Simulation summary

When a surface W atom (bonded to 10 W, and to C of the adsorbate; level with the adsorbate-free surface's top heavy atom) beside reacted SiMe2(NMe2)2 (split into C5H15N2Si (on W) and CH3 (on W)) on clean W(110) surface (0.88 nm⁻² coverage) is calculated with PBEsol ΔSCF on r2SCAN+rVV10 geometries (remark: its lab check passed, but had no case like this; other products may be lower), the W 4f7/2 binding energy (referenced to the Fermi level, calibrated to one measured line) is 31.20 eV and the E_B(W 4f7/2) − E_B(substrate W 4f7/2) is -0.19 eV.